Simulation summary

MgGd2Ge2 in P4/mbm by PBE+U => formation energy -0.75 eV atom⁻¹
Ta3Ni2Al4 in C222 by SevenNet-l3i5 (machine-learned potential) => formation energy -0.16 eV atom⁻¹
CdAlTlTe₄ in I-4, no. 82 by SevenNet-l3i5 (machine-learned potential) => formation energy -0.35 eV atom⁻¹
CdHfO2Se in P4/mmm by PBE (remark: doubtful: it includes the strain energy of another functional's geometry) => formation energy -1.84 eV atom⁻¹